Rb3NaPb2F9 (space group P-3m1) by r2SCAN -> absorption of a small sphere in water (400 to 700 nm) 3.0 μm²/μm³, absorption of a small sphere in water (700 to 1350 nm) 5.6 μm²/μm³
Ag₃Zn₁₂Al (space group P4/mmm, tetragonal) by r2SCAN -> absorption of a small sphere in water (400 to 700 nm) 8.5 μm²/μm³, absorption of a small sphere in water (700 to 1350 nm) 1.0 μm²/μm³
SrPd6Ag6 (space group Immm) by r2SCAN -> absorption of a small sphere in water (400 to 700 nm) 24 μm²/μm³, absorption of a small sphere in water (700 to 1350 nm) 5.7 μm²/μm³
BaAu₂GaAl (space group I-4m2, tetragonal) by r2SCAN -> absorption of a small sphere in water (400 to 700 nm) 19 μm²/μm³, absorption of a small sphere in water (700 to 1350 nm) 5.1 μm²/μm³